{"compound": "CdCoO₂", "space_group": "No. 115", "system": "[110] axis strained uniaxially by +1%", "method": "PBEsol", "net moment [μB/atom]": 0.00}
{"compound": "cubic Laves phase ZrMn₂", "method": "PW91", "net moment [μB/atom]": 0.50}
{"compound": "Mn₂P₂S₃Se₃", "space_group": "No. 8", "method": "LDA+U", "net moment [μB/atom]": 0.00}
{"compound": "Mn₃Pt₃SbP₂", "space_group": "No. 174", "method": "PBE", "net moment [μB/atom]": 1.23}
{"compound": "Ag₂Fe₂Si₂O₇", "space_group": "No. 40", "method": "PBE+U", "net moment [μB/atom]": 0.00}
{"compound": "Sr₂HfFeO₆", "space_group": "No. 123", "system": "using the Sr₂RuFeO₆ cell parameters", "method": "PBEsol", "remark": "doubtful", "net moment [μB/atom]": 0.27}
{"compound": "RuNbO4", "space_group": "Cmmm", "method": "LDA", "net moment [μB/atom]": 0.13}
{"compound": "Co", "space_group": "Im-3m", "method": "r²SCAN", "net moment [μB/atom]": 1.96, "measured": "saturation moment per atom = 1.41 μB (bcc)"}